Calculated properties

With optB86b-vdW on r2SCAN geometries, we obtain for vacancy-mediated bismuth diffusion in cubic iridium (Ir) [Fm-3m, No. 225] (substituting for Ir, as a complex with a vacant Ir site) (remark: not checked against measurements) an Em (3D) of 2.64 eV, a highest saddle-point energy for solute jumps, relative to the most stable solute–vacancy pair of 0.60 eV and a solute–vacancy binding energy (positive = attractive) of 0.86 eV.

With HSE06 on r2SCAN geometries, we obtain for mode I cleavage on (111) in cubic STO (SrTiO3) [Pm-3m, No. 221] (cubic perovskite, stepped fracture surface, in-plane cell 5.52 Å × 9.57 Å) (remark: not checked against measurements; in r2SCAN the structure is unstable, or nearly so, even before it's strained; may depend on the slab's thickness) an ideal work of separation to form two relaxed surfaces in the most favorable configuration found with r2SCAN of 2.46 J/m2.

With HSE06 at r2SCAN's lattice, we obtain for the point defect N_O in hexagonal lanthana [P-3m1, No. 164] (charge +4, at a 4-fold site of O, C1 but nearly Cs symmetry, local vibrational mode: the 2nd highest of 3, an asymmetric O-N-O stretch) (remark: its lab check passed, but had no case like this) a harm. freq. of 996 cm^-1.

With r2SCAN, we obtain for the point defect Sn_C in cubic titanium carbide (TiC) [Fm-3m, No. 225] a q_Bader(Sn) of -0.24 e, a Sn site moment, m(Sn) of 0 μB, a relaxation volume of 18.7 Å^3, a shortest Sn-Ti interatomic distance of 2.45 angstrom and a shortest Sn-C interatomic distance of 3.08 angstrom.

Calculations on the etch reaction 1/2 Cu2O(s) + HCl(g) + PMe3(g) → CuCl(PMe3)(g) + 0.5 H2O(g) of Cu2O (bulk) [Pn-3m] with r2SCAN+rVV10 yield an overall reaction energy per atom removed of -0.72 eV.

Calculations on an α-In2Se3-like In2S3 homobilayer in AcBbA BcCaB registry (bottom layer tetrahedral side up, top layer tetrahedral side down) (strain: -2% biaxial, stacking order: bottom → top, anions: uppercase) with HSE06 on r2SCAN+rVV10 geometries (remark: not checked against measurements; a layer's own planes slip at some shifts, so it may keep its form only by symmetry) yield a theoretical Eg of 1.89 eV.

Calculations on the etch step *Al + *NH2 + HCl(g) → *Al-Cl + NH3(g) (HCl turning NH2 into NH3; once the site has reacted with 1 HCl) on AlN(10-10) surface with one terminal Al-F bond per top-layer Al and one terminal N-H bond per top-layer N (0.93 nm² surface cell) with RPBE//r2SCAN+rVV10 (remark: not checked against measurements) yield a ΔE_ads prior to reaction (< 0 when bound) of 0.07 eV.

Calculations on an O atom (in CH3O; bonded to C, and to Al of the surface; accepting an H bond from O) of reacted MeOH (split into CH3O (on Al) and H (on O)) on bare amorphous Al2O3 (coverage 0.90 per nm²) with PBEsol ΔSCF on r2SCAN+rVV10 geometries (remark: one small patch, and a learned potential made the glass; other products may be lower) yield an O 1s binding energy (referenced to the vacuum level of the adsorbate-free surface, calibrated to one measured line) of 537.41 eV and an O 1s relative binding energy (substrate line set to zero) of 0.52 eV.

With r2SCAN on r2SCAN+rVV10 geometries, we obtain for a Co atom (in C11H10Co2O5; bonded to 4 C and Co, and to 2 W of the surface) of the adsorbed product of the step CCTBA → CO* + C11H10Co2O5* (CCTBA dissociates at its Co-C bond) on bare W(110) (coverage 0.88 per nm²) (remark: the product may have lower forms) a Bader effective charge of cobalt in the ground state of 0.34 e, a Co Bader charge (core-hole state, incl. hole charge) of 0.24 e and an extra electrons in the adsorbate's Bader volumes with the core hole relative to the ground state (overestimate of charge transfer) of 0.97.

With rev-vdW-DF2, we obtain for the reaction Al(C2H5)(acac)* → Al(C2H5)* + acac* on Al-terminated NiAl(100) (acac: acetylacetonate) (remark: the saddle has no imaginary mode on a rigid slab) a d(Al–O) at the transition state for the bond being cleaved of 3.15 angstrom and a ZPE(TS) − ZPE(reactant state) of 0.01 eV.

Calculations on helium interstitial migration in zincblende zinc sulphide (path: the lowest for long-range travel, charge 0) with r2SCAN (remark: not checked against measurements) yield an E_mig of 0.71 eV, a migration volume ΔVm = ∂Em/∂P of 2.5 Å^3, a dE_m/dε for in-plane biaxial strain, (001) plane (ε > 0 in tension) of -10 meV/%, a smallest signed change in migration barrier per unit tensile strain over all orientations, uniaxial stress along [110] of -21 meV/% and a largest (most positive) strain coefficient of the migration energy among orientations, under uniaxial tension along [110] of 11 meV/%.

Calculations on a surface Ru atom (bonded to 9 Ru, and to C of the adsorbate; 1.2 Å below the adsorbate-free surface's top heavy atom) beside reacted Hf(MeCp)2Me(OMe) (split into C13H17HfO (on O) and CH3 (on Ru)) on O(2×2)/Ru(0001) surface with hcp-site O at 1/4 ML coverage (surface coverage 0.57 nm⁻²) with r2SCAN on r2SCAN+rVV10 geometries (remark: other products may be lower) yield a Bader effective charge of ruthenium in the ground state of 0.13 e and a Ru Bader charge (core-hole state, incl. hole charge) of -0.21 e.

With HSE06 on r2SCAN geometries, we obtain for an O atom (bonded to 1 In and 2 Ga; 3.31 Å from the defect) at an O vacancy holding one H (charge -1; as H on metal; the missing O was bonded to 2 In, 1 Ga and 1 Zn; nearest metals In at 1.7 Å, Zn at 2.2 Å, Ga at 2.3 Å, In at 3.1 Å and Ga at 3.4 Å) in In-Ga-Zn oxide (amorphous, 2:3:1 metal atomic ratio) (remark: such values missed their lab check; a learned potential made the glass; it may ionize in a larger cell; metals trap two of the electrons, and in HSE06 such forms are almost never as stable as charge +1) a ¹⁷O C_Q of 6.07 MHz.

Calculations on the (Mg_In–Al_In) defect complex in bixbyite indium(III) oxide (charge 0, spin 1/2, on the In site with 6 O at a mean 2.18 Å and the In site with 6 O at a mean 2.19 Å, about C1 symmetry, nucleus: In with 6 O at 2.10 to 2.26 Å, 3.93 Å from the atom with the most spin) with PBEsol on HSE06 geometries (remark: a lower, rearranged state exists; the isotropic part lacks core polarization) yield a ¹¹⁵In isotropic hyperfine constant of -40.0 MHz and an anisotropic ¹¹⁵In hyperfine interaction constant b (A∥ = a + 2b) of 0.44 MHz.

Calculations on an O atom (bonded to 3 In and 1 Ga; 2.94 Å from the defect) at an O vacancy with one H 2.6 Å away (charge -1; as H on metal; the missing O was bonded to 3 In and 1 Ga; the metals nearest to the vacant site are In at 1.7 Å, Ga at 2.2 Å, In at 2.2 Å, Ga at 2.5 Å and Ga at 3.5 Å) in amorphous In-Ga oxide (In:Ga = 2:1) with LAK on r2SCAN geometries (remark: such values missed their lab check; a learned potential made the glass; metals trap two of the electrons, and in HSE06 such forms are almost never as stable as charge +1) yield a ¹⁷O C_Q of 2.75 MHz.

Calculations on the protonolysis reaction SiHBr3(g) + H2(g) → SiH2Br2(g) + HBr(g) with r2SCAN-D4//ωB97X-D3(BJ) yield a 298 K reaction enthalpy of 78.8 kJ/mol.

Calculations on K interstitial in a-HfAl2O5 (net charge +1, Fermi energy at midgap, cell average over ground-state sites) with r2SCAN (remark: not checked against measurements; a learned potential made the glass; the glass settled further in some cells) yield an insertion energy relative to bulk K of -1.32 eV and a solution energy relative to an isolated K atom of -2.17 eV.

With r2SCAN-D4//ωB97X-D3(BJ), we obtain for the gas-phase formation of HfH3I and SiH3I from HfH2I2 and SiH4 via ligand exchange (remark: not checked against measurements) a 298 K reaction enthalpy of 130.6 kJ/mol.

With r2SCAN on HSE06 geometries, we obtain for the (N_O–N_O) defect complex in tetragonal zirconium silicate (ZrSiO4) [I4_1/amd, No. 141] (charge state +1, total spin 1/2, approximate point group C1) (remark: a lower, rearranged state exists) a spin population summed over all N atoms of 0.82 electrons, a spin population summed over all O atoms of 0.10 electrons, a spin population summed over all Si atoms of 0.04 electrons and a spin population summed over all Zr atoms of 0.04 electrons.

With r2SCAN+rVV10 on rescaled rev-vdW-DF2 geometries, we obtain for Ag in place of one Ti atom 5.1 Å below the Si/Ti-terminated Ti5Si3(0001) surface (remark: the same calculation in rev-vdW-DF2 missed its lab check on pure metals; the slab may have a lower magnetic state; not fully relaxed) a reaction energy ΔE for host + Ag(s) → Ag-substituted host + Ti(s) of 2.07 eV.

Calculations on gaseous LuF2 (name: lutetium difluoride) with binary-encounter-Bethe (BEB) theory on G0W0 levels//ωB97X-D3(BJ) (remark: not checked against measurements) yield a total electron-impact ionization cross section at 50 eV of 5.84 Å², a total electron-impact ionization cross section at 70 eV of 6.55 Å², a total electron-impact ionization cross section at 100 eV of 6.87 Å², a total electron-impact ionization cross section at 200 eV of 6.36 Å², a total electron-impact ionization cross section at 500 eV of 4.55 Å² and a total electron-impact ionization cross section at 1000 eV of 3.13 Å².

With PW6B95-D3(BJ)//ωB97X-D3(BJ), we obtain for the reactant complex of the gas-phase abstraction Cu(acac)2 + Cl → Cu(CH3C(O)CHC(CH2)O)(acac) + HCl (triplet; acac: acetylacetonate) (remark: not checked against measurements) an enthalpy relative to the separated reactants at 298 K of -94.4 kJ/mol.

Calculations on the (Si_Hf–C_O) defect complex in polar orthorhombic hafnia [Pca2_1, No. 29] (charge +4, at a 4-fold site of O, C1 symmetry, local vibrational mode: the highest of 5, mainly a stretch of O-C) with r2SCAN (remark: its lab check passed, but had no case like this) yield a harmonic vibrational frequency shift on substituting ¹³C for the defect's ¹²C of -35.9 cm^-1, a ²⁸Si→³⁰Si isotope shift of the harmonic frequency for the defect's Si atom of -1.0 cm^-1 and a ¹⁶O → ¹⁸O isotope shift of the harmonic frequency for an O atom 1.28 Å from the defect C atom of -21.8 cm^-1.

With r2SCAN, we obtain for an H atom (neighbours In at 1.80 Å (which has 5 O), In at 2.12 Å (5 O); nearest O at 2.60 and 2.60 Å) at interstitial H (charge -1; as H on metal; nearest metals In at 1.8 Å, In at 2.1 Å, In at 3.1 Å, Ga at 3.3 Å and Ga at 3.3 Å) in a-InGaO (In:Ga = 1:1) (remark: such values missed their lab check, which had only other elements; a learned potential made the glass; usually not the lowest form at this charge; includes a lasting rearrangement of the glass) a C_Q(²H) of 0.066 MHz and a quadrupole asymmetry parameter η of 0.10.

With ωB97M-V/SMD//B3LYP-D4 with no outer waters and a literature proton hydration energy, we obtain for the deprotonation of [Au(C2HO4)(H2O)] to [Au(C2O4)(H2O)]⁻ and H⁺ in aqueous solution (ligand, in any protonation state: oxalate) (remark: this method missed its lab check; the method's mean absolute error on like measurements is 4.1 log units) a pK_a at 25 °C of 2.4 and a ΔG°_rxn(25 °C) of 13.9 kJ/mol.

Calculations on the H-decorated V_Ga near the Al2O3/GaN(0001) interface (0.8 Å deep in GaN, interface 1, Ga-face (0001) GaN/Al2O3) with TASK (remark: one site in one model; a metastable level in HSE06; includes a wider rearrangement of the stack; the same calculation in HSE06 missed its lab check) yield a +2/+1 CTL relative to the GaN VBM of 2.22 eV.

Calculations on Pt on B's site in Al7BN8 [Cm] (an ordered alloy) with HSE06 yield a ZPL position for electron capture by a center of charge 0 of 2.83 eV, a reorganisation energy λ for electron capture by a centre of charge 0 of 0.69 eV, a ⟨ħω⟩ (e⁻ capture, initial q = 0) of 79 meV, a lower-bound estimate of the Huang–Rhys parameter S for electron trapping in charge state 0 of 8.6, a classical activation energy for non-radiative electron capture by a centre of charge 0 of 1.67 eV and an emission maximum assuming radiative electron capture by a center of charge 0 of 2.14 eV.

Calculations on N on O's site next to interstitial Li in α-quartz SiO2 [P3221] (charge -1, spin 1/2, about C1 symmetry, nucleus: Li with 3 O at 1.85 to 2.10 Å, 1 N at 1.89 Å and 1 Si at 2.51 Å, part of the defect, 2.7 Å from the atom with the most spin) with HSE06 (remark: this charge is never the stable one) yield a smallest-magnitude principal component of the ⁷Li HFC tensor of 0.70 MHz, a ⁷Li principal hyperfine coupling constant of intermediate magnitude of 1.23 MHz and a largest-magnitude principal component of the ⁷Li HFC tensor of 3.46 MHz.

With r2SCAN+rVV10 with HSE06 band edges, we obtain for the point defect Pb_Mo in 3R-molybdenum disulphide (at the chemical-potential limit giving the lowest formation energy, Δμ(Pb) = -1.34 eV, Δμ(Mo) = -2.97 eV (elemental references)) (remark: an unsure finite-size correction; not checked against measurements) a defect formation energy at the valence band maximum (q = -4) of 10.34 eV.

Calculations on the reaction ScCl3* → ScCl2* + Cl* on Sc/Si-terminated ScSi(010) (axes c < a < b) with RPBE//rev-vdW-DF2 yield an intrinsic activation energy of the surface step, from the adsorbed reactant of 0.73 eV and a transition-state energy referenced to the vapour-phase reactant of -2.14 eV.

Calculations on Si on C's site next to interstitial F in 4H-SiC [P63mc] (on the quasi-cubic site of C, net spin 0 μB at charge +3 and 1 μB at charge +2) with HISS (remark: one charge is never the lowest (negative U); from an extrapolated curve; such barriers missed their lab check, and real ones can be far lower) yield a Marcus barrier for conduction-band electron capture by the +3 charge state of 0.06 eV and a ΔEb for h⁺ capture (Marcus), initial charge state +2 of 0.02 eV.

With HSE06, we obtain for B on Ga's site next to Ga on As's site in zinc-blende GaAs [F-43m] (charge -1, spin 1/2, about Cs symmetry, nucleus: Ga with 1 Ga at 2.43 Å and 3 As at 2.48 to 2.50 Å, 2.43 Å from the atom with the most spin) (remark: rough, as it's sensitive to the k-mesh; the isotropic part lacks core polarization) a gallium-69 hyperfine parameter along the principal axis of weakest coupling of -61.8 MHz, an intermediate-magnitude principal value of the ⁶⁹Ga hyperfine tensor of -62.6 MHz and a ⁶⁹Ga A-tensor eigenvalue of largest magnitude of -63.2 MHz.